Calculated properties

| Formula | Space group | Case | Method | Remark | Result |
|---|---|---|---|---|---|
| imidazole adsorbed on Mo(110), with half a layer of O in threefold hollows (2×1) | - | coverage 0.89 per nm², intact | vdW-DF2 | not checked against measurements; at best metastable, as a reacted form is lower in r2SCAN+rVV10 | E_slab+ads − E_slab − E_ads,free -0.94 eV |
| amorphous phase of In-Ga-Zn-O with 4:2:3 cation stoichiometry | - | In atom (bonded to 5 O; 3.06 Å from the defect) at an O vacancy (charge 0; the missing O was bonded to 3 In and 1 Zn; nearest metals In at 1.8 Å, Zn at 1.8 Å, In at 2.5 Å, In at 3.1 Å and Zn at 3.6 Å) | DFT-r2SCAN | such values missed their lab check, which had only other elements; a learned potential made the glass; the sign means little, as η is near 1 | ¹¹⁵In C_Q 241 MHz; quadrupolar asymmetry 0.91 |
| bare Ru(0001) | - | reaction Ru(tmm)(CO)3 → Ru(tmm)(CO)2* + CO* (Ru(tmm)(CO)3 = tricarbonyl(trimethylenemethane)ruthenium) at a full inhibitor layer of iodoethane (bound by EtI → C2H4* + I* + ½ H2; 2.5 per nm²), 1.57 nm² cell, gas at 10 Pa | transition-state theory on optB88-vdW//r2SCAN+rVV10 | not checked against measurements; from a constrained structure, not a true saddle; the inhibitors move aside, over an unknown barrier; the top may be a constrained point on the way into the layer; with estimated vibrations | log10(r_net / s⁻¹) per site at 150 °C, competing reactions neglected -6.4; log10(r_net / s⁻¹) per site at 250 °C, competing reactions neglected -5.8; log10(r_net / s⁻¹) per site at 350 °C, competing reactions neglected -7.0 |
| gaseous Ru(OH) | - | name: hydroxoruthenium | CCSD(T)//ωB97X-D3(BJ) | not checked against measurements; a ground state's spin is unsure; not a one-electron transition, so may not be a spectrum's first strong band | anion vertical detachment energy 1.28 eV |
| a-Al2O3 with a surface OH coverage of 7.2 per nm² | - | reaction O-H* + MoO2Cl2 → O-MoO2Cl* + HCl at a full inhibitor layer of methanethiol (bound by MeSH + OH* → CH3S* + H2O; 4.5 per nm²), less one molecule per cell,, lateral cell area 1.11 nm², under 10 Pa of gas | transition-state theory on rev-vdW-DF2//r2SCAN+rVV10 | not checked against measurements; an unconfirmed saddle; one patch of a glass that a learned potential made; the slab has a lower form; with estimated vibrations | log10 of the rate constant from the adsorbed state in s⁻¹ at 400 °C 2.8 |
| Mg-doped Pbcn HfO2 (3.12 cat.% Mg) with compensating O vacancies on 1.56% of O sites | - | Hf31MgO63 SQS supercell, one configuration, matched to the polar phase's (001) plane at 0% biaxial strain, own lowest-energy orientation | r2SCAN+rVV10 | - | mean net Bader charge of Mg 1.76 e; mean net Bader charge of Hf 2.74 e; mean net Bader charge of O -1.38 e |
| CH2N* → CH2* + N* on the Al-terminated θ-CuAl2(001) surface | - | - | harmonic transition-state theory on r2SCAN+rVV10//rev-vdW-DF2 | the same calculation in rev-vdW-DF2 missed its lab check on barriers | log10 of the forward rate constant in s⁻¹ at 200 °C 1.0; log10 of the forward rate constant in s⁻¹ at 300 °C 3.2; log10 of the forward rate constant in s⁻¹ at 400 °C 4.8; log10 of the site-normalized backward rate constant in s⁻¹ at unit coverages, 300 °C -6.9 |
| amorphous phase of In-Ga-Zn-O with 4:1:1 cation stoichiometry | - | O atom (bonded to 4 In at 2.13 to 2.29 Å) (the lower in coupling of 2 such), non-defective cell, melt-quench realization 4 | HSE06 on r2SCAN geometries | such values missed their lab check; a learned potential made the glass | oxygen-17 quadrupolar coupling C_Q -2.27 MHz |
| elemental silicon | Fd-3m | W on an interstitial site at the Shockley partial with a 30° angle between Burgers vector and dislocation line, Burgers vector 1/6⟨112⟩, line along ⟨110⟩, glide plane (111), core structure: glide set, with its core atoms paired along the line, one defect per 15.4 Å of line | dielectric-dependent r2SCAN hybrid on r2SCAN geometries | the same calculation in r2SCAN missed its lab check | defect–dislocation binding energy for q = 0, positive for attraction 0.12 eV |
| oxygen adsorption system on fcc copper (111) with one adsorbed atom per cell | - | cell cross-section parallel to the surface: 89 Å² | LAK + Boltzmann transport | the same calculation in r2SCAN missed its lab check | diffusivity of surface scattering, 1 - p (0 if perfectly specular) 0.447; one surface's contribution to (ρ − ρ_0)d in a thick film 5.25 μΩ cm nm; diffuse scattering cross-section per defect, σ_diff 21.6 Å²; defect-induced increase in the resistivity-thickness product, scaled to a defect density of 1 nm⁻² 2.54 μΩ cm nm |
| bare TiN(100) | - | reaction Ru(PhEt)(Et-chd) → Ru(PhEt)* + Et-chd* (Ru(PhEt)(Et-chd) = (1-ethyl-1,4-cyclohexadiene)(ethylbenzene)ruthenium) at a full inhibitor layer of pyridine (bound by pyridine → C5H4N* + ½ H2; 4.5 per nm²), less one molecule per cell,, 1.78 nm² cell, gas at 10 Pa | transition-state theory on optB88-vdW//r2SCAN+rVV10 | not checked against measurements; from a constrained structure, not a true saddle; its electronic state is in doubt; the final products' energy is unknown; with estimated vibrations | log10(r_net / s⁻¹) per site at 150 °C, competing reactions neglected -44.1; log10(r_net / s⁻¹) per site at 250 °C, competing reactions neglected -36.0; log10(r_net / s⁻¹) per site at 350 °C, competing reactions neglected -30.4 |
| magnesium aluminium oxide spinel | Fd-3m | germanium on the magnesium site | r2SCAN with HSE06 band edges | the host's gap may be too narrow | E(+2/0) - E_VBM 4.52 eV; E_CBM - E(+2/0) 2.66 eV |
| CH3CCHCCH3* dissociation into CH3CCH* and CH3C* on the Al/Ni-terminated NiAl(110) surface | - | - | RPBE//rev-vdW-DF2 | not checked against measurements | energy of reaction with all species adsorbed separately -0.40 eV |
| TiO2 in the rutile structure with Al on 2 of the Ti sites and 1 O site left vacant in 8 formula units | - | monodomain (001) epilayer, +1% biaxial strain, most stable arrangement identified, sp. gr. Cm, ideal rutile crystal axes a ≤ b, constant-strain conditions at 0 K | DFT (LDA) | the same calculation in r2SCAN+rVV10 missed its lab check; undoped rutile TiO2 comes out much too soft | minimum principal static relative permittivity 28.9; intermediate principal static dielectric constant 30.4; largest eigenvalue of the static dielectric tensor 70.6 |
| amorphous phase of In-Ga-Zn-O with 1:2:1 cation stoichiometry | - | Ga atom (neighbours O at 1.81, 1.85 and 1.97 Å; nearest metal Ga at 2.87 Å; 1.75 Å from the defect) with the most spin in its sphere at an O vacancy (charge +1; the missing O was bonded to 1 In and 2 Ga; nearest metals Ga at 1.7 Å, In at 2.0 Å, Ga at 2.4 Å, Zn at 2.7 Å and Ga at 3.6 Å) | DFT-r2SCAN | not checked against measurements; a learned potential made the glass; this method's Ga and In couplings were 30 to 70% too small in two measured radicals; the isotropic part lacks core polarization; this form is never the stable one in HSE06 | Fermi contact term of the ⁶⁹Ga nucleus 1510 MHz; gallium-69 principal hyperfine value of least magnitude 1449 MHz; intermediate-magnitude ⁶⁹Ga A-tensor principal component 1452 MHz; largest-magnitude ⁶⁹Ga A-tensor principal component 1630 MHz |
| precursor complex in the gas-phase ligand metathesis of SnCl2 with Zn(C2H5)2 giving Sn(C2H5)Cl and Zn(C2H5)Cl | - | spin-zero state | ωB97X-D3(BJ) | - | distance between the Zn and Cl atoms that become bonded in the reaction 2.92 Å; Mayer bond order of the Zn–Cl bond formed in the reaction 0.11 |
| Fe5 cluster adsorbed on monolayer WSe2 | - | most stable structure located, not reacted with the substrate | r2SCAN+rVV10 | this method missed its lab check; rests on an intact structure that is metastable against reacting with the surface | energy to split into supported clusters of 3 and 2 atoms 3.35 eV |
| cubic boron monoarsenide | F-43m | fluorine on the arsenic site, charge state -1, 1 unpaired electron, off-center F, free-carrier scattering neglected, defect concentration 1×10²⁰ cm⁻³ | HSE06 (partly with r2SCAN force constants) + T-matrix and Boltzmann transport | the same calculation in r2SCAN missed its lab check on dopants that give free carriers; leaves out scattering by the defect's spin or reorientation | lattice thermal conductivity at room temperature with defect scattering from the mass difference only 253 W m⁻¹ K⁻¹; phonon thermal conductivity at room temperature with defect-induced force-constant changes but no mass difference 104 W m⁻¹ K⁻¹ |
| Sn segregant at the O-terminated Mo(110)/SiO2(0001) coincidence interface (SiO2 as α-quartz) | - | solute at the most stable interstitial site, one per 1.19 nm², 17:6 coincidence cell, 4.7° rotation, SiO2 strained by -0.9% and -4.3% | DFT-r2SCAN | not checked against measurements; an idealized interface, with no sites tried inside the SiO2; the partner has distorted | solute binding energy relative to a substitutional site in bulk Mo, negative if bound -0.70 eV |
| Ti substituting for S in free-standing monolayer 2H-MoS2 | - | - | r2SCAN+rVV10 | a lower bound, as the guest's own compounds aren't counted; not checked against measurements | neutral-state formation energy at Mo-rich chemical potentials, with hexagonal close-packed titanium as the Ti source 1.27 eV; neutral-state formation energy at S-rich chemical potentials, with hexagonal close-packed titanium as the Ti source 2.65 eV |
| P6_3mc ZnO with a substitutional Al_Zn concentration of 8.8×10²⁰ cm⁻³ (2.08% of Zn sites) | - | without spin-orbit coupling, periodic arrangement of neutral dopant atoms, undoped bulk r2SCAN cell dimensions | LAK on r2SCAN geometries | not checked against measurements | band velocity at the Fermi surface normalized to the undoped band's (corrected for the dopant array's band folding) 1; spectral weight of the unfolded band at the Fermi surface 99 %; proportion of the band's wavefunction weight on Al sites at E = E_F 0.5 %; pre-doping band weight on the replaced atom at E_F 0.9 % |
| Ta(NMe2)5 adsorbed on bare amorphous InGaZnO4 | - | intact molecule, surface coverage 0.86 nm^-2 | HSE06-D3//r2SCAN+rVV10 | not checked against measurements; partly dissociated, with a bond stretched by over 18%; one small patch, and a learned potential made the glass; at best metastable, as a reacted form is lower in r2SCAN+rVV10; a bond of the surface opens | E_slab+ads − E_slab − E_ads,free -3.56 eV |
| single gas-phase pair of neutral Br and Pb atoms | - | lowest-energy state found, with respect to the isolated atoms | scalar-relativistic LDA | not checked against measurements; lacks spin-orbit coupling, which matters here | interatomic potential at 1.8 Å 5.399 eV; interatomic potential at 2 Å -0.441 eV; interatomic potential at 2.2 Å -3.023 eV; interatomic potential at 2.4 Å -3.994 eV |
| SiO2 on (001) germanium | - | model's 2 Ge atoms bonded to three Ge and one O in the Ge in a stack | PBEsol on HSE06 geometries | atoms' shifts narrowly missed their lab check; one small model of the interface | average initial-state Ge 2p core-level binding energy shift with respect to the mean line position within the germanium 0.02 eV; initial-state Ge 2p XPS shift (minimum, referenced to the average peak position inside the Ge) 0.02 eV; max. initial-state Ge 2p BE shift (vs. mean BE in the Ge interior) 0.03 eV |